Compound & Space group & Theory & Remark & Result \\
\hline
orthorhombic CaYCuTeS$_{2}$ & Cmcm & r2SCAN & - & mean Ca Bader volume 14.6 Å3; mean Y Bader volume 14.9 Å3; mean Cu Bader volume 14.2 Å3; mean Te Bader volume 40.1 Å3; mean S Bader volume 31.6 Å3 \\
monoclinic C$_{17}$H$_{11}$MnN$_{5}$S$_{2}$ & C2/c & HSE06 & - & calculated lowest direct bandgap 2.80 eV \\
orthorhombic Sr$_{3}$Cu$_{4}$Si$_{4}$ & Immm & r2SCAN & - & D(E$_{F}$) 0.43 per eV per atom \\
hexagonal Y$_{3}$Mg$_{3}$PdCuGa & P$\bar{6}$ & r2SCAN & metallic, and in good metals electrons carry most of the heat & K/G 2.64; longitudinal acoustic velocity 4.53 km s⁻¹; transverse sound velocity 2.27 km s⁻¹; Debye-averaged speed of sound 2.55 km s⁻¹; characteristic Debye temperature Θ 271 K; κ$_{L}$,min 0.65 W/m-K \\